Calculated properties

Compound  Space group  expt.  Functional  Remark  Result
Li2NiSn2  I4_1/amd  -  r²SCAN  -  formation energy -0.3 eV/atom
Al/ZnSe(001) contact  -  Al on ZnSe: Schottky barrier for electrons 0.75 eV (300 K, n-type, highest reported value), Schottky barrier for holes 1.94 eV (interface Fermi level above valence band maximum)  r2SCAN with HSE06 band edges  this method failed a lab check: a barrier's change between two contacts on one III–V crystal; this method failed a lab check: a barrier's change between two nitrides or other such compounds on Si or Ge  Schottky barrier to the conduction band 0.538 eV; Schottky barrier to the valence band 1.75 eV
P63/mmc Ti2AlC(0001) on Fm-3m HfO2(111)  -  -  r2SCAN+rVV10  -  d_min (film–substrate) 2.08 angstrom; interface dipole potential 1.25 eV
F-43m TaRuSb(110)/I4/mmm Ba2ZrO4(001) stack  -  -  r2SCAN+rVV10  -  interfacial work of separation 1.52 J/m^2; d_min (film–substrate) 1.87 angstrom; interface dipole potential 4.24 eV
Fm-3m Ca(111)/P6_3/mcm Hf5Si3(0001) stack  -  -  r2SCAN+rVV10  -  interfacial work of separation 1.99 J/m^2; d_min (film–substrate) 3.08 angstrom; ΔΦ (Ca relative to Hf5Si3) -0.0692 eV
Pnma GeSe(100)/P3_221 SiO2(10-11) stack, fit 2  -  -  r2SCAN+rVV10  -  d_min (film–substrate) 1.81 angstrom
GaN/In0.125Al0.625Ga0.25N heterojunction grown on GaN(10−10)  -  -  HSE06 with spin–orbit coupling  -  conduction-band offset (In0.125Al0.625Ga0.25N minus GaN) 0.274 eV; computed bandgap of GaN 3.22 eV; computed bandgap of In0.125Al0.625Ga0.25N 3.74 eV
P4/mcc NbTe4(110)/Pm-3m AuZn(100) stack, fit 4  -  -  r2SCAN+rVV10  -  interfacial work of separation 1.09 J/m^2; d_min (film–substrate) 2.57 angstrom; ΔΦ (NbTe4 relative to AuZn) -0.294 eV
I4/mmm Ba4Sb2O(101) on I-42d CuGaS2(103)  -  -  r2SCAN+rVV10  -  interfacial work of separation 1.49 J/m^2; d_min (film–substrate) 1.90 angstrom; interface dipole potential -3.52 eV
C2/c YNbO4(22-1)/Fd-3m Si(111) stack  -  -  r2SCAN+rVV10  -  d_min (film–substrate) 1.70 angstrom
Mg(0001) contact to 1L Bi2Te3  -  -  r2SCAN+rVV10  -  Wad (unrelaxed) 0.633 J/m^2; vertical distance between the monolayer and the surface 2.62 angstrom; contact work function 3.86 eV; change in E_vac after adding the 2D layer 0.417 eV
P63/mmc Nd(0001) on P-3m1 SrMg2Bi2(0001)  -  -  r2SCAN+rVV10  this method failed a lab check: work of separation  interfacial work of separation 1.41 J/m^2
P4_2/mnm ZnF2(110)/P-4m2 CdZnTe2(100) [zincblende (110)], fit 2  -  -  r2SCAN+rVV10 with HSE06 band edges  -  valence-band offset (ZnF2 minus CdZnTe2) -4.69 eV; conduction-band offset (ZnF2 minus CdZnTe2) -0.0637 eV
R-3m RbNdS2(10-14) contacted by P-3m1 TiTe2(0001)  -  -  r2SCAN+rVV10 with HSE06 band edges  this method failed a lab check: a barrier's change between two metals on one substrate; 4f levels left out  Schottky barrier to the conduction band 2.31 eV; Schottky barrier to the valence band 0.765 eV
La3Ni2B2N3  I4/mmm  -  r²SCAN  -  formation energy -1.1 eV/atom
BaCu2O2  I4_1/amd  -  r²SCAN  -  shear modulus G 23 GPa; Young's modulus E 62 GPa
I4_1/amd Sn(110)/P2_1/m HfSe3(001) stack  -  -  r2SCAN+rVV10  -  d_min (film–substrate) 2.87 angstrom; interface dipole potential -0.502 eV
R-3m Sr3P2O8(01-12)/F-43m ScNiBi(110) stack  -  -  r2SCAN+rVV10  -  interfacial work of separation 0.847 J/m^2; d_min (film–substrate) 2.07 angstrom; interface dipole potential -1.41 eV
R3m RbIO3(11-20)/P6_3/mmc MoTe2(0001)  -  -  r2SCAN+rVV10 with HSE06 band edges  -  valence-band offset (RbIO3 minus MoTe2) -1.72 eV; conduction-band offset (RbIO3 minus MoTe2) 0.664 eV
Pca2_1 HfO2(110)/Cmcm MgTi2O5(001) stack, fit 3  -  -  r2SCAN+rVV10  -  interfacial work of separation 2.23 J/m^2; d_min (film–substrate) 1.82 angstrom; interface dipole potential -0.961 eV
F-43m VFeSb(110)/P4_2/nmc ZrO2(100) stack, fit 2  -  -  r2SCAN+rVV10  -  interfacial work of separation 1.60 J/m^2; d_min (film–substrate) 1.78 angstrom; interface dipole potential 1.13 eV
Fm-3m Ag(111)/Pm-3m ScRh3(111) stack  -  -  r2SCAN+rVV10  -  interfacial work of separation 2.98 J/m^2; d_min (film–substrate) 2.81 angstrom; ΔΦ (Ag relative to ScRh3) 0.389 eV
P-3m1 SrMg2Sb2(0001)/Pn-3m SiC2N4(111) stack  -  -  r2SCAN+rVV10  -  d_min (film–substrate) 2.13 angstrom
Pnma SrRuO3(010)/Pm-3m ScPt3(100) stack  -  -  r2SCAN+rVV10  -  interfacial work of separation 4.15 J/m^2; d_min (film–substrate) 2.01 angstrom; ΔΦ (SrRuO3 relative to ScPt3) 0.200 eV